DFT results

InGaZnO4 in the amorphous phase, In atom (neighbours O at 2.04, 2.04, 2.12 and 2.13 Å; nearest metal Zn at 3.08 Å; 2.44 Å from the defect) at an O vacancy (charge +1; the missing O was bonded to 2 In, 1 Ga and 1 Zn; nearest metals Zn at 2.2 Å, In at 2.2 Å, In at 2.4 Å, Ga at 2.8 Å and Zn at 3.2 Å) by r2SCAN meta-GGA (remark: a learned potential made the glass; it may ionize in a larger cell; this form is never the stable one in HSE06) → l = 0 component of the spin population in the atom's PAW augmentation sphere 0.012 electrons, spin-up minus spin-down p occupancy of the atom's PAW sphere 0.006 electrons, local d spin magnetization in the PAW sphere 0.004 electrons
amorphous indium gallium zinc oxide with an atomic ratio of In:Ga:Zn = 2:1:1, In atom (neighbours O at 2.03, 2.11, 2.13 and 2.38 Å; nearest metal In at 3.14 Å; 1.42 Å from the defect) with the most spin in its sphere at an O vacancy (charge +1; the missing O was bonded to 3 In and 1 Zn; nearest metals In at 1.4 Å, In at 2.5 Å, In at 2.6 Å, Zn at 2.6 Å and Zn at 3.6 Å) by LAK on r2SCAN geometries (remark: a learned potential made the glass; it may ionize in a larger cell; this form is never the stable one in HSE06) → l = 0 component of the spin population in the atom's PAW augmentation sphere 0.131 electrons, spin-up minus spin-down p occupancy of the atom's PAW sphere 0.056 electrons, local d spin magnetization in the PAW sphere -0.003 electrons
amorphous In-Ga-Zn oxide (In:Ga:Zn = 3:1:1), Ga atom (neighbours O at 1.83, 1.84 and 1.88 Å; nearest metal Ga at 3.16 Å; 1.89 Å from the defect) with the most spin in its sphere at an O vacancy (charge +1; the missing O was bonded to 2 In, 1 Ga and 1 Zn; nearest metals Ga at 1.9 Å, In at 2.4 Å, In at 2.5 Å, Zn at 2.5 Å and In at 3.6 Å) by r2SCAN meta-GGA (remark: a learned potential made the glass; it may ionize in a larger cell; this form is never the stable one in HSE06) → l = 0 component of the spin population in the atom's PAW augmentation sphere 0.076 electrons, spin-up minus spin-down p occupancy of the atom's PAW sphere 0.071 electrons, local d spin magnetization in the PAW sphere 0.007 electrons
amorphous In-Ga-Zn oxide (In:Ga:Zn = 1:3:6), Ga atom (neighbours O at 1.83, 1.84 and 1.88 Å; nearest metal Ga at 2.78 Å; 1.69 Å from the defect) with the most spin in its sphere at an O vacancy (charge +1; the missing O was bonded to 2 Ga and 1 Zn; nearest metals Ga at 1.7 Å, Ga at 1.8 Å, Zn at 2.6 Å, Zn at 3.2 Å and Ga at 3.3 Å) by HSE06 on r2SCAN geometries (remark: a learned potential made the glass; this form is never the stable one in HSE06) → l = 0 component of the spin population in the atom's PAW augmentation sphere 0.047 electrons, spin-up minus spin-down p occupancy of the atom's PAW sphere 0.088 electrons, local d spin magnetization in the PAW sphere 0.016 electrons